Simulation summary

Within DFT (LDA), In3AlO6 (R3) (+0.8% biaxial strain in the (0001) plane) is found to have a lattice parameter a of 5.336 Å, a c-axis length of 13.82 Å, a theoretical density of 6.832 g/cm^3, an average nearest-neighbor distance ⟨dNN⟩ of 1.987 Å, a d_min(In–first shell) of 2.099 Å and a distance from In to its farthest first-shell neighbor of 2.259 Å.

ZrGeO4 (Cmmm) (at 6 GPa) was studied in DFT-PBEsol, where its lattice parameter a equals 6.475 Å, its b equals 6.609 Å, its c-axis length equals 3.041 Å, its theoretical density equals 5.813 g/cm^3, its average nearest-neighbor distance ⟨dNN⟩ equals 1.924 Å and its d_min(Zr–first shell) equals 2.047 Å.

Co (No. 225) was studied in DFT (LDA), where its lattice parameter a equals 3.437 Å, its theoretical density equals 9.644 g/cm^3 and its average nearest-neighbor distance ⟨dNN⟩ equals 2.430 Å. In experiments on Co (Fm-3m), a = 3.55 Å (β, fcc) and the density is 8.8 g/cm³ (fcc, 298 K).

gamma-MoC (P-6m2) was studied in DFT-PBE, where its lattice parameter a equals 2.917 Å, its c-axis length equals 2.828 Å, its theoretical density equals 8.605 g/cm^3, its average nearest-neighbor distance ⟨dNN⟩ equals 2.199 Å, its d_min(Mo–first shell) equals 2.199 Å and its distance from Mo to its farthest first-shell neighbor equals 2.199 Å. Experimentally, it has a = 2.9, c = 2.81 Å (simple hexagonal) and a density of 8.7 g/cm³ (γ, hexagonal).